Calculated properties

elementary step Mo(NH2)F5* → Mo(NH)F5* + H* on β-Mo2N(001) (Mo/N termination) by rev-vdW-DF2 (remark: this method missed its lab check) -> activation barrier from the adsorbed reactant 1.20 eV
anatase TiO2 with 2 B for Ti and 1 O vacancy in 12 formula units, lowest arrangement found, stress-free, space group P1 by HSE06 on r2SCAN+rVV10 geometries (remark: not checked against measurements) -> calculated band gap 4.02 eV
hydroxylated α-cristobalite SiO2(101) (single silanols, 4.9 OH/nm²), N atom (in C6H20InN3; bonded to H, 2 C and In; donating an H bond to O; one of 2 alike) of reacted In(NMe2)3 (turned into C6H20InN3 (with H2 from the slab, on O)), adsorbed at an areal density of 0.61/nm² by HSE06 ΔSCF on r2SCAN+rVV10 geometries (remark: its lab check passed, but had no case like this; other products may be lower) -> core-level N 1s binding energy (from the vacuum level of the adsorbate-free surface, calibrated to one measured line) 406.23 eV
single Sn adatom on H-terminated Si(111) (one H per surface Si atom), prior to any reaction with the substrate by rev-vdW-DF2 (remark: the same calculation in r2SCAN+rVV10 missed its lab check; the program warned about an electronic state) -> binding energy against the free atom (positive if bound) 0.79 eV
gaseous WO(OH)2, name: dihydroxooxotungsten by binary-encounter-Bethe (BEB) theory on Hartree-Fock orbitals with an ωB97M-V threshold (remark: not checked against measurements; Hartree-Fock's electronic state may differ from DFT's) -> electron-impact ionization rate coefficient (Maxwellian electrons, kT = 2 eV) 4.1e-16 m³/s, electron-impact ionization rate coefficient (Maxwellian electrons, kT = 3 eV) 2.4e-15 m³/s, electron-impact ionization rate coefficient (Maxwellian electrons, kT = 5 eV) 1.3e-14 m³/s, electron-impact ionization rate coefficient (Maxwellian electrons, kT = 10 eV) 6.2e-14 m³/s
second transition state in the aqueous cleavage of the Ge-S bond of Ge(OH)3-SGeH3 (a cluster model of sulfur-passivated germanium) by H2O2 (keeping its O-O bond), 3 further explicit waters, etchant at 1 mol/L, associative path; at this point: H transfer by B3LYP-D4/C-PCM -> Ge-S distance (bond to the leaving group) 2.454 Å, magnitude of the imaginary frequency 331 cm-1
dissociation of adsorbed SiBr3CH3 into adsorbed SiBr2CH3 and Br on W(110) by rev-vdW-DF2 (remark: not checked against measurements) -> reaction energy (each species adsorbed separately) -2.65 eV
δ-ZnCl2(100), reaction Zn(C2H5)2* → Zn vacancy + Zn(C2H5)2(g) at a top Zn atom (originally bonded to 4 Cl), 1.82 nm² cell by RPBE//r2SCAN+rVV10 (remark: not checked against measurements; a state may be metastable) -> desorption energy of the etch product -0.12 eV
gas-phase dissociative electron attachment e⁻ + AcOMe → CH3OC(O)CH2 + H⁻, parent molecule: methyl acetate by B2GP-PLYP-D3(BJ)//ωB97X-D3(BJ) (remark: not checked against measurements) -> thermochemical threshold energy at 0 K 3.60 eV
an adlayer of SiCl on Si-terminated NbSi2(10-12), 1.53 nm² cell by r2SCAN+rVV10//rev-vdW-DF2 (remark: not checked against measurements; the surface itself rearranges) -> mean formation energy per adsorbate (5.2 per nm², against SiH4(g), HCl(g) and H2(g)) -1.60 eV, mean formation energy per adsorbate (6.5 per nm², against SiH4(g), HCl(g) and H2(g)) -1.46 eV, mean formation energy per adsorbate (10.4 per nm², against SiH4(g), HCl(g) and H2(g)) -1.04 eV
thermal atomic layer deposition of NiSi on Ni/Si-terminated NiSi(111) using Ni(Me-amd)2 followed by SiH3CH3, doses: 10 Pa for 2 s then 100 Pa for 10 s, with 5 s purges, Me-amd: N,N'-dimethylacetamidinate by a mean-field microkinetic model on RPBE//rev-vdW-DF2 (worse than guessing on published processes) (remark: this model missed its lab check; growth from the precursor alone may be false; the precursor already loosens a ligand as it lands; the model has no sink for the precursor's carbon, so any that stays limits growth; no growth of NiSi, with solid C favoured; that may be false, as this functional puts deposition too far uphill; not yet steady) -> net Ni growth per cycle (100 °C) 0.00 atoms/nm², net Si growth per cycle (100 °C) 0.00 atoms/nm², net Ni growth per cycle (200 °C) 0.035 atoms/nm², net Si growth per cycle (200 °C) 0.00 atoms/nm²
gas-phase reaction Rh(thd)(CO)2 → Rh(CO)2 + thd, thd: 2,2,6,6-tetramethyl-3,5-heptanedionato by ωB97M-V//PBE0-D3(BJ) (remark: not checked against measurements) -> bond dissociation enthalpy at 298 K 411.5 kJ/mol, Gibbs energy of reaction at 298 K and 1 bar 339 kJ/mol, Gibbs energy of reaction at 500 K and 1 bar 288 kJ/mol, Gibbs energy of reaction at 700 K and 1 bar 238 kJ/mol
Ca-doped m-Hf0.5Zr0.5O2 (P21/c), 6.25 cat% Ca, with 3.12% compensating O vacancies, lattice-matched to the polar phase's (001) plane under +2% biaxial strain, own minimum-energy orientation, cation disorder from a single Hf15Zr15Ca2O62 SQS by r2SCAN+rVV10 -> effective coordination number of O 3.4, mean bond length of O 2.133 Å
gaseous MoCl3(PMe3), name: trichloro(trimethylphosphine)molybdenum by ωB97M-V//ωB97X-D3(BJ) (remark: not checked against measurements) -> anion vertical detachment energy 3.01 eV
GaAs(110) slab, initially bare, with Cl surface coverage of 8.9 atoms per square nanometre, removal of one surface atom as GaCl3(g), lateral cell area of 1.35 nm² by RPBE//r2SCAN+rVV10 (remark: not checked against measurements; a rebuilt layer, which a real surface needn't reach; an upper bound) -> removal energy (at the easiest site found, with any ligands taken from the surface) -0.02 eV
isolated Ir adatom on clean β-Si3N4(0001), prior to any reaction with the substrate by rev-vdW-DF2 (remark: the same calculation in r2SCAN+rVV10 missed its lab check; the surface is metastable, as it has a lower form) -> binding energy against the free atom (positive if bound) 6.22 eV
gaseous MoCp2Cl2, name: dichlorobis(cyclopentadienyl)molybdenum by B2GP-PLYP-D3(BJ)//ωB97X-D3(BJ) (remark: not checked against measurements) -> vertical ionization energy 6.81 eV, adiabatic ionization energy 6.50 eV, vertical electron affinity 0.00 eV, adiabatic electron affinity (the anion is in loosely held pieces) 1.39 eV, anion vertical detachment energy (the anion is in loosely held pieces) 3.25 eV
surface reaction CH2C(O)CC(C)O_ads → CH2C(C)O_ads + CCO_ads over Mo(110) by rev-vdW-DF2 (remark: not checked against measurements) -> reaction energy (each species adsorbed separately) -0.40 eV
SiCl4 adsorbed on GaN(10-10), with one NH2 on each top Ga and one H on each top N, coverage 1.01 per nm², reacted: split into SiNH2Cl3 (with NH2 from the surface, unbound) and Cl (on Ga), 1 Si-Cl bond opened by r2SCAN+rVV10 (remark: not checked against measurements; other products may be lower) -> reactive adsorption energy from the gas (negative if exothermic) -1.53 eV
low-density amorphous InGaZnO4 (5.24 g/cm³), metal with a share of the trapped electrons at an O vacancy (charge 0) by r2SCAN (remark: such values missed their lab check; a learned potential made the glass; some sites aren't minima in HSE06; some sites include a lasting rearrangement of the glass) -> size of the quadrupole coupling C_Q of ⁶⁷Zn (mean over 15 sites where that is Zn) 31.7 MHz, size of the quadrupole coupling C_Q of ⁶⁷Zn (lowest of 15 sites where that is Zn) 6.6 MHz, size of the quadrupole coupling C_Q of ⁶⁷Zn (highest of 15 sites where that is Zn) 47.4 MHz, scatter (1σ) of the size of the quadrupole coupling C_Q of ⁶⁷Zn (over 15 sites where that is Zn) 11.4 MHz, size of the quadrupole coupling C_Q of ⁶⁷Zn (mean over the 6 sites where it's bonded to 2 O) 41.5 MHz, size of the quadrupole coupling C_Q of ⁶⁷Zn (mean over the 8 sites where it's bonded to 3 O) 24.3 MHz
self-adatom on Ir(111) precovered with 3.9 O atoms nm⁻², simulation cell of 1.03 nm² in the surface plane by rev-vdW-DF2 -> net Bader charge on the adsorbate 0.81 e, work function change on adsorption -0.29 eV, highest harmonic wavenumber of the adsorbate 248 cm-1
PtPb4 [#125], geometry optimized at the r²SCAN level by r2SCAN+SOC -> ballistic conductance per area (across the (001) plane) 0.378 ×10¹⁵ S/m², ballistic conductance per area (across the (100) plane) 0.325 ×10¹⁵ S/m², ballistic conductance per area (across the (110) plane) 0.339 ×10¹⁵ S/m², ballistic conductance per area (across the (101) plane) 0.373 ×10¹⁵ S/m², ballistic conductance per area (across the (111) plane) 0.368 ×10¹⁵ S/m²
O at the Σ13 (31-40)[0001] symmetric tilt grain boundary in hcp Ru, substituting for Ru on the boundary plane, one solute atom per 0.83 nm² by r2SCAN (remark: this method missed its lab check; the solute relaxes over 1 Å off that site) -> segregation energy from an interstitial site in bulk Ru (negative if bound) -1.26 eV
gaseous AsFCl2, name: dichlorofluoroarsine by binary-encounter-Bethe (BEB) theory on Hartree-Fock orbitals with an ωB97M-V threshold (remark: not checked against measurements) -> total electron-impact ionization cross section at 100 eV 9.57 Å², total electron-impact ionization cross section at 200 eV 7.66 Å², total electron-impact ionization cross section at 500 eV 4.53 Å², total electron-impact ionization cross section at 1000 eV 2.75 Å²